Calculations on Ag on Al's site in AuAl2 (space group Fm-3m) with DFT-r2SCAN (remark: not checked against measurements) yield a defect formation energy of dissolved Ag, chemical potentials fixed by bulk Ag and bulk Al of 1.18 eV.

Calculations on a surface Cu atom (bonded to O, and to Cl of the adsorbate; 0.8 Å below the adsorbate-free surface's top heavy atom; one of 2 alike) beside reacted Si2Cl6 (split into Cl4Si2 (on Cu and O) and 2 × Cl (on Cu)) on pristine Cu<sub>2</sub>O(111) (surface coverage 0.81 nm⁻²) with r2SCAN on r2SCAN+rVV10 geometries (remark: another termination may be more stable; the surface is metastable, as it has a lower form; other products may be lower) yield a ground-state q<sub>Bader</sub>(Cu) of 0.51 e, a net Bader charge of the core-ionized copper atom, core-hole charge included of 1.07 e and a range (max − min) of Cu 2p3/2 shifts over like atoms in the initial-state approximation of 0.42 eV.

With LAK on r2SCAN geometries, we obtain for Si-substituted GaSb (F-43m, 3.12% Si occupancy on the Sb site, 5.5×10²⁰ cm⁻³) (neutral dopant repeated periodically, cell clamped at the dopant-free r2SCAN+rVV10 lattice, SO coupling ignored) (remark: not checked against measurements) a Fermi level depth below the valence band maximum (undoped host, rigid-band approximation, same hole concentration) of 0.255 eV and a DOS at the Fermi level in the rigid-band approximation (undoped host, same hole density) of 3.4e+21 per eV per cm³.

With optB88-vdW//rev-vdW-DF2, we obtain for the reaction Ru(cymene)(chd)* → Ru(cyclo[C(C(CH3)2)CHCHC(CH3)CHCH])(chd)* + H* on Ru(0001) precovered with 7.5 O per nm² (1.59 nm² cell, chd: 1,3-cyclohexadiene, cymene: p-cymene) (remark: the same calculation in rev-vdW-DF2 missed its lab check on clean surfaces' barriers; includes a transfer of charge that depends on the cell, and is probably overstated) a forward barrier E<sub>a</sub>,fwd, referenced to the adsorbed reactant of 0.75 eV.

Calculations on the reaction Al(N(CH3)2)2(Cp)* → Al(N(CH3)2)2* + (Cp)* on Al-terminated Ni2Al3(10-11) with r2SCAN+rVV10//rev-vdW-DF2 (remark: the same calculation in rev-vdW-DF2 missed its lab check; an adsorbate's ring lies on the surface, and has nearly left its metal) yield a forward barrier E<sub>a</sub>,fwd, referenced to the adsorbed reactant of 0.48 eV.

With PBE0-D3(BJ)//ωB97X-D3(BJ), we obtain for the vapor-phase conversion of WH<sub>3</sub>Cl<sub>2</sub> and AlH<sub>3</sub> into WH<sub>4</sub>Cl and AlH<sub>2</sub>Cl by exchange of ligands (remark: not checked against measurements; strong spin-orbit coupling is left out) an enthalpy of reaction at 298 K of -9.6 kJ/mol.

With DFT-r2SCAN, we obtain for Si on the Al site paired with a vacant N site in aluminium nitride (overall spin moment 0 μB when the defect charge is +2, 1 μB when it is +1) (remark: the pair isn't bound at some charges; such barriers missed their lab check, and real ones can be far lower) a Marcus barrier for electron capture in charge state +2 of 0.64 eV, a classical barrier for hole capture at charge state +1 (configuration-coordinate diagram) of 1.03 eV and a Marcus-theory energy barrier to hole capture, initial charge +1 of 0.76 eV.

With ωB97X-D3(BJ), we obtain for the gas-phase abstraction by OH from Rh(EtCp)(CO)2 giving Rh(cyclo[C(CHCH<sub>3</sub>)CHCHCHCH])(CO)<sub>2</sub> and H<sub>2</sub>O an activation entropy at 298 K and 1 bar relative to the separated reactants on the doublet surface of -147.0 J/(mol K) and a zero-point energy of the doublet transition state relative to the separated reactants of -6.2 kJ/mol.

Calculations on an N dangling bond (backed by two Si) with added H near the interface of Si3N4 on the polar faces of GaN (5.4 Å into the amorphous Si3N4 from interface 1, the Ga face, (0001), of GaN against Si3N4) with DFT-HSE06 (remark: one site in one model) yield a net spin magnetic moment in charge state 0 of 0.00 μB.

Calculations on the gas-phase reaction of Rh(C<sub>2</sub>H<sub>4</sub>)<sub>2</sub>(acac) with CH<sub>4</sub> to give RhH(C<sub>2</sub>H<sub>4</sub>)<sub>2</sub>(acac)(CH<sub>3</sub>) (acac: acetylacetonate) with PW6B95-D3(BJ)//ωB97X-D3(BJ) (remark: the same calculation in ωB97M-V missed its lab check on transition metals' reaction enthalpies; a species has a lower, rearranged form) yield an enthalpy of reaction at 298 K of 120.3 kJ/mol.

Calculations on the reaction O-Sn(tBu)(NMe2)2* + H2O → O-Sn(tBu)(NMe2)(OH)* + HNMe2 (co-reactant's ligand exchange; following O-H* + Sn(tBu)(NMe2)3 → O-Sn(tBu)(NMe2)2* + HNMe2; the grafted Sn is bonded to one O of the surface) on α-cristobalite SiO2(101) with 4.9 single silanols per nm² (1.63 nm² cell) with transition-state theory on rev-vdW-DF2//r2SCAN+rVV10 (remark: r2SCAN+rVV10 missed its lab check on barriers; the products lie above the transition state) yield a log10 of the pseudo-first-order rate constant (s⁻¹) for reaction of a free site with the gas at 1 Torr and 300 °C of 4.7, a log10 of the pseudo-first-order rate constant (s⁻¹) for reaction of a free site with the gas at 1 Torr and 400 °C of 4.3, a log10 of the first-order rate constant in s⁻¹ for barrier crossing from the adsorbed state at 100 °C of 8.4, a log10 of the first-order rate constant in s⁻¹ for barrier crossing from the adsorbed state at 200 °C of 9.1, a log10 of the first-order rate constant in s⁻¹ for barrier crossing from the adsorbed state at 300 °C of 9.6 and a log10 of the first-order rate constant in s⁻¹ for barrier crossing from the adsorbed state at 400 °C of 9.9.

With harmonic transition-state theory on RPBE//rev-vdW-DF2, we obtain for the loss of one F atom from adsorbed MoO<sub>2</sub>F<sub>2</sub> to the Mo(110) surface, leaving MoO<sub>2</sub>F* and F*, at an oxygen precoverage of 10.7 atoms per nm² (cell cross-section 1.12 nm^2) (remark: the layer has a lower arrangement that the search missed; the layer rearranges into a higher form than its reference, and a lower one may exist) a log10 of the reactive sticking probability at 300 °C, assuming no blocking by the layer of -2.3.

Calculations on CH3CHOH adsorbed on Ir(111) precovered with 1.9 hfac per nm² (1.61 nm² cell, hfac: hexafluoroacetylacetonate) with optB88-vdW//rev-vdW-DF2 (remark: the same calculation in rev-vdW-DF2 missed its lab check on clean surfaces) yield a formation energy relative to CH<sub>4</sub>(g), H<sub>2</sub>O(g) and H<sub>2</sub>(g) of 1.07 eV.

Calculations on a Si dangling bond (backed by two O and one Si) with added NH2 near the interface of SiO2 on Si(001) (model 2) (0.9 Å into the amorphous SiO2 from interface 1) with DFT-r2SCAN (remark: one site in one model; shallow levels aren't counted; a lower structure may be missing; its depth differs with its charge) yield a stable charge state throughout the Si band gap of 0.00 e.

With rev-vdW-DF2, we obtain for the reaction CCHCHCHC* → CHCHCHC* + C* on Ru/Si-terminated CsCl-type RuSi(110) precovered with 14.4 Si per nm² (cell cross-section 0.97 nm^2) (remark: the barrier may be too high, as the path starts above the reactants' lowest state; the surface itself rearranges; the layer rearranges into a higher form than its reference, and a lower one may exist) a r‡(C–C), breaking bond of 2.43 angstrom, a magnitude of the imaginary frequency at the transition state in the rigid-slab approximation of 226 1/cm, a Bader charge on the adsorbate in the transition state (net) of -4.71 e and a ZPE correction to E<sub>a</sub>,fwd of -0.08 eV.

With r2SCAN molecular dynamics, we obtain for the recoil ejection of F from the surface of a-HfO<sub>2</sub> with F (reconstructed) (outermost F atom with 1 F-Hf bond to the surface, recoil along the outward surface normal, 1.19 nm² cell, 0 K) (remark: not checked against measurements; the fragment may still share charge with the slab where its flight was stopped; a learned potential made the glass) a min. recoil energy required for ejection of 7.83 eV and an E<sub>th</sub>(recoil)/E<sub>removal</sub>(frozen atoms) of 1.07.

Calculations on the reaction Ca* + 2 F* + C2H6(g) → Ca vacancy + CaF(C2H5)(g) + HF(g) at a top Ca atom (originally bonded to 7 F) on CaF<sub>2</sub>(111) slab (1.52 nm^2 surface supercell) with RPBE//r2SCAN+rVV10 (remark: r2SCAN+rVV10 missed its lab check on which materials etch) yield a total reaction energy per atom removed of 7.62 eV.

With DFT-r2SCAN, we obtain for an O atom (bonded to 2 Ga and 1 Zn; 3.79 Å from the defect) at an O vacancy with one H 2.2 Å away (charge -1; as H on metal; the missing O was bonded to 2 Ga and 1 Zn; the metals nearest to the vacant site are Ga at 1.2 Å, Zn at 1.9 Å, Ga at 2.4 Å, Ga at 2.7 Å and Zn at 3.1 Å) in amorphous gallium zinc oxide with an atomic Ga:Zn ratio of 2:1 (remark: not checked against measurements; a learned potential made the glass; metals trap two of the electrons; without the cell's charged background, about 0.2 eV higher per unit of positive charge; with the core hole its sign may differ) an initial-state O 1s core-level binding energy shift relative to the O average in the defect-free film of -0.53 eV and an initial-state O 1s core-level binding energy shift relative to the same atom in the defect-free structure of 0.08 eV.

Calculations on the first intermediate in the aqueous cleavage of the Ti-O bond of TiF3-OSi(OH)3 (a cluster model of a silicate of Ti) by H3PO4 (3 further explicit waters, etchant at 1 mol/L, a path on which the metal first binds the new group; at this point: with the bond whole and a new group other than water on the metal) with B3LYP-D4/C-PCM yield a Ti-O bond distance (bond to the leaving group) of 1.812 angstrom.

With r2SCAN+rVV10 on r2SCAN geometries, we obtain for one impact of a neutral 25 eV Ar atom on H-terminated Si(111) with 5.2 H per nm² replaced by Br (incident along the surface normal, on a trajectory passing 0.73 Å from the Br atom 2.2 Å above the top and 0.72 Å from the Si atom at the top, substrate at 0 K) (remark: not checked against measurements; one trajectory, not a mean) a total-energy difference, final state (relaxed slab, departed species at rest) minus initial state (undisturbed slab, free projectile) of 4.43 eV.

With r2SCAN+rVV10, we obtain for La on the Mg site in magnesium cadmium telluride Mg<sub>3</sub>CdTe<sub>4</sub> (space group P-43m, no. 215) (ordered phase of the alloy) an unpaired electron count at charge +1 of 0.0 and an unpaired electron count at charge 0 of 1.

With r2SCAN+rVV10 on rescaled rev-vdW-DF2 geometries, we obtain for Ir in place of one Ti atom 1.3 Å below the Al-terminated Al3Ti(110) surface (remark: the same calculation in rev-vdW-DF2 missed its lab check on pure metals) a substitution energy of Ir for Ti relative to bulk Ir and bulk Ti of -0.33 eV and a segregation energy relative to the equivalent site 4.0 Å below the surface (negative if this site is favored) of 0.01 eV.

With DD-PBE0 on HSE06 geometries, we obtain for Cl on the C site paired with P on the Si site in 4H-carborundum (space group P6<sub>3</sub>mc, no. 186) (4H polytype, charge +1, spin 1/2, on the hexagonal site of C and the hexagonal site of Si, about Cs symmetry, nucleus: P with 3 C at 1.81 Å and 3 Si at 2.47 Å, part of the defect, 4.25 Å from the atom with the most spin) (remark: rough, as it's sensitive to the k-mesh; the isotropic part lacks core polarization) a ³¹P Fermi contact hyperfine constant of 7.65 MHz and a b(³¹P) (A∥ = a + 2b) of 0.14 MHz.

Calculations on the reaction La* + 3 F* + 2 PEt3(g) → La vacancy + LaF3(PEt3)2(g) at a top La atom (originally bonded to 9 F) on LaF<sub>3</sub>(0001) slab (1.33 nm^2 surface supercell) with ωB97M-V//r2SCAN+rVV10 (remark: not checked against measurements) yield a total reaction energy per atom removed of 4.75 eV.

With DFT-r2SCAN, we obtain for vacancy-assisted Ir migration in molybdenum monophosphide (space group P-6m2, no. 187) (occupying the P lattice site, associated with a missing P atom) (remark: not checked against measurements; an upper bound; activation energies built on it missed their lab check) a migration barrier within the (001) plane of 1.92 eV, an E<sub>m</sub> (3D), upper bound of 3.33 eV and a maximum saddle-point energy of the dopant-moving jumps, with the lowest dopant–vacancy pair as zero of 1.21 eV.

Calculations on an In atom (bonded to 6 O; 3.70 Å from the defect) at interstitial H (charge -1; as H on metal; nearest metals Zn at 1.6 Å, In at 1.9 Å, Ga at 2.8 Å, In at 2.9 Å and Ga at 3.0 Å) in amorphous 4:1:1 indium-gallium-zinc oxide with LAK on r2SCAN geometries (remark: such values missed their lab check, which had only other elements; a learned potential made the glass; usually not the lowest form at this charge; includes a lasting rearrangement of the glass; the sign means little, as η is near 1) yield an indium-115 quadrupolar coupling C_Q of -106 MHz.

With r2SCAN + one-dimensional multiphonon theory with HSE06 coupling, we obtain for Be on the Ga site paired with F on the N site in gallium(III) nitride (overall spin moment 1 μB when the defect charge is 0, 0 μB when it is -1) (remark: one charge is never the lowest (negative U); from an extrapolated curve; other routes probably dominate; such values missed their lab check badly, and real capture can be far faster) a direct multiphonon hole capture cross-section at room temperature, charge state -1 of 4.3e-18 cm².

With r2SCAN+rVV10, we obtain for the etch step (*Ge)(*Si)Ge(OH)2 + H2O(g) + H2O(g) → (*Ge)Ge(OH)3 + *SiH + H2O(g) (H2O breaking the Ge-Si back bond, with a second H2O as the proton's relay; once the site has reacted with 1 H2O) on H-terminated Si<sub>0.5</sub>Ge<sub>0.5</sub>(100)-(2×1) with one H per dimer atom (at the Ge coordinated before reaction to two O (1.79, 1.80 Å), one Si (2.40 Å) and one Ge (2.44 Å), the 2.40 Å bond breaking, 1.22 nm² cell) (remark: its k-points omit Γ, so the gap may be too wide; one random arrangement of the alloy) a HOMO level of the slab before the etch step (E<sub>vac</sub> = 0) of -5.06 eV, a LUMO level of the slab before the etch step (E<sub>vac</sub> = 0) of -3.37 eV and a highest occupied energy level of the slab relative to vacuum after the reaction step and removal of any gaseous product of -5.26 eV.

Calculations on an individual N atom on the (111) surface of Rh with DFT-PBEsol yield a d<sub>min</sub>(adatom–Rh) at the saddle point of the lowest-energy hopping path of 1.81 angstrom, a height above the topmost atom of the clean surface at the saddle point of the lowest-barrier hop of 1.26 angstrom, a Bader charge at the transition state of the lowest-barrier hop of -0.62 e and a magnitude of the adatom's Hirshfeld spin moment at the transition state of the lowest-barrier hop of 0.00 μB.

With DFT-r2SCAN, we obtain for Cl substituted for Si at the coincidence interface of tetragonal MoSi<sub>2</sub>(110) and the TiN(001) surface (area per solute 1.06 nm², supercell with 6:12 surface cells, rotation angle 1.7°, in-plane strains in TiN of 2.7% and -3.8%) (remark: not checked against measurements; an idealized interface, with no sites tried inside the TiN) a free-surface segregation energy from a substitutional site in bulk MoSi<sub>2</sub> (negative if bound), solute on the MoSi<sub>2</sub> fracture surface of -5.08 eV.

With ωB97X-D3(BJ), we obtain for the initial complex formed between Nb(CH<sub>3</sub>)<sub>3</sub>Cl<sub>2</sub> and N<sub>2</sub>H<sub>4</sub> in the gas phase before protolytic cleavage to Nb(NH<sub>2</sub>NH)(CH<sub>3</sub>)<sub>3</sub>Cl and HCl (multiplicity: singlet) a length of the Nb–Cl bond that is cleaved in the reaction of 2.47 angstrom, a Mayer bond order of the Nb–Cl bond broken in the reaction of 0.84, a length of the H–N bond that is cleaved in the reaction of 1.01 angstrom, a Mayer bond order of the H–N bond broken in the reaction of 0.93, a niobium–nitrogen distance for the bond that the reaction forms of 2.30 angstrom and a Mayer bond order of the Nb–N bond formed in the reaction of 0.73.

Calculations on the gas-phase oxidative addition of SiH<sub>2</sub>Cl<sub>2</sub> to Ir(Me-amd)(CO) to give IrH(Me-amd)(SiHCl<sub>2</sub>)(CO) (Me-amd: N,N'-dimethylacetamidinate) with ωB97X-D3(BJ) yield an entropy of reaction at 298 K and 1 bar of -186.4 J/(mol K) and a zero-point energy correction to the reaction enthalpy of 5.4 kJ/mol.